First-principles data

1. AlNi (Pm$\bar{3}$m, no. 221), pair of Ti atoms, each substituting for Al,, CsCl type structure, 108-site supercell: DFT-r2SCAN d(Ti–Ti) in the lowest-energy structure found 4.04 angstrom
2. Ru (P6$_3$/mmc, no. 194), pair of Ti atoms, each substituting for Ru,, 96-site supercell: DFT-r2SCAN d(Ti–Ti) in the lowest-energy structure found 5.06 angstrom